Simulation summary

According to r²SCAN+D3(BJ), B₃N₂P (Fmm2) (1 GPa) has an onset of strong absorption (10 per μm) of 2.517 eV, a reflectance at 589 nm of 25.84 %, a refractive index at 589 nm of 3.068, an extinction coefficient at 589 nm of 0.009, a refractive index at 193 nm of 1.688 and an extinction coefficient at 193 nm of 0.935.
According to r2SCAN meta-GGA, FK₃S (Pm-3m) has an onset of strong absorption (10 per μm) of 4.109 eV, a reflectance at 589 nm of 8.988 %, a refractive index at 589 nm of 1.856, an extinction coefficient at 589 nm of 0.000, a refractive index at 193 nm of 1.306 and an extinction coefficient at 193 nm of 1.412.
At the HSE06 hybrid DFT level, BeHg3S4 (P-43m) (at 0.5 GPa) shows an onset of strong absorption (10 per μm) of 2.961 eV, a reflectance at 589 nm of 20.09 %, a refractive index at 589 nm of 2.610, a refractive index at 193 nm of 2.598 and an extinction coefficient at 193 nm of 1.054.
At the DFT (PBEsol) level, Ca3WO6 (P21/c) (+1.2% uniaxial strain along [100]) shows an onset of strong absorption (10 per μm) of 3.611 eV, a reflectance at 589 nm of 16.44 %, a refractive index at 589 nm of 2.364, an extinction coefficient at 589 nm of 0.000, a refractive index at 193 nm of 1.952 and an extinction coefficient at 193 nm of 0.323.
According to r2SCAN meta-GGA, Cl₄K₂RbTl (P2/m) has an onset of strong absorption (10 per μm) of 4.950 eV, a reflectance at 589 nm of 7.156 %, a refractive index at 589 nm of 1.730, an extinction coefficient at 589 nm of 0.000, a refractive index at 193 nm of 1.874 and an extinction coefficient at 193 nm of 0.924.
According to r2SCAN meta-GGA, ZnInAsSe (R3m) (+4.5% biaxial strain in the (0001) plane, other dimensions held) has an onset of strong absorption (10 per μm) of 1.863 eV, a reflectance at 589 nm of 30.52 %, a refractive index at 589 nm of 3.367, an extinction coefficient at 589 nm of 0.561, a refractive index at 193 nm of 1.664 and an extinction coefficient at 193 nm of 2.041.
According to HSE06 hybrid DFT, LuOSi (R-3m) has an onset of strong absorption (10 per μm) of 2.425 eV, a reflectance at 589 nm of 31.36 %, a refractive index at 589 nm of 3.541, an extinction coefficient at 589 nm of 0.121, a refractive index at 193 nm of 1.606 and an extinction coefficient at 193 nm of 1.960.
According to DD-r²SCANH, NaCuSe (Cmme) (+1% biaxial strain in the (001) plane) has an onset of strong absorption (10 per μm) of 4.517 eV, a reflectance at 589 nm of 14.09 %, a refractive index at 589 nm of 2.202, an extinction coefficient at 589 nm of 0.000, a refractive index at 193 nm of 1.986 and an extinction coefficient at 193 nm of 1.678.
According to r2SCAN meta-GGA, Hg₂InNaS₄ (Cm) (lattice parameters set to AgHg₂InS₄ values) has an onset of strong absorption (10 per μm) of 2.392 eV, a reflectance at 589 nm of 21.21 %, a refractive index at 589 nm of 2.659, an extinction coefficient at 589 nm of 0.334, a refractive index at 193 nm of 2.294 and an extinction coefficient at 193 nm of 1.327.
According to HSE06 hybrid DFT, InAl5As4P2 (P3m1) (at 4 GPa) has an onset of strong absorption (10 per μm) of 3.666 eV, a reflectance at 589 nm of 24.41 %, a refractive index at 589 nm of 2.953, an extinction coefficient at 589 nm of 0.000, a refractive index at 193 nm of 2.117 and an extinction coefficient at 193 nm of 2.978.
At the DSH level, O₂Se (Pmc2₁) (+1% (010) biaxial strain) shows an onset of strong absorption (10 per μm) of 6.970 eV, a reflectance at 589 nm of 9.666 %, a refractive index at 589 nm of 1.902, an extinction coefficient at 589 nm of 0.000, a refractive index at 193 nm of 2.438 and an extinction coefficient at 193 nm of 0.000. Experiment gives unstrained O2Se (P42/mbc) a refractive index of 1.76 (at 589 nm).
According to DFT (PBEsol), Cd₆Hg₂S₇Se (P3m1) has an onset of strong absorption (10 per μm) of 2.347 eV, a reflectance at 589 nm of 23.17 %, a refractive index at 589 nm of 2.805, an extinction coefficient at 589 nm of 0.354, a refractive index at 193 nm of 2.458 and an extinction coefficient at 193 nm of 1.948.
According to r²SCAN0, CaTi2O5 (P-1) has an onset of strong absorption (10 per μm) of 5.821 eV, a reflectance at 589 nm of 11.63 %, a refractive index at 589 nm of 2.035, an extinction coefficient at 589 nm of 0.000, a refractive index at 193 nm of 2.898 and an extinction coefficient at 193 nm of 1.086.
According to r²SCAN50, Tl2SnSeTe (P21/m) (remark: doubtful) has an onset of strong absorption (10 per μm) of 2.878 eV.
At the HSE06 hybrid DFT level, BaHgKSb (P4₂/mmc) shows an onset of strong absorption (10 per μm) of 1.382 eV, a reflectance at 589 nm of 46.99 %, a refractive index at 589 nm of 3.711, a refractive index at 193 nm of 1.324 and an extinction coefficient at 193 nm of 1.338.
At the HSE06 hybrid DFT level, NbO₄P (C2/c) shows an onset of strong absorption (10 per μm) of 3.995 eV, a reflectance at 589 nm of 13.02 %, a refractive index at 589 nm of 2.129, an extinction coefficient at 589 nm of 0.000, a refractive index at 193 nm of 2.397 and an extinction coefficient at 193 nm of 1.323.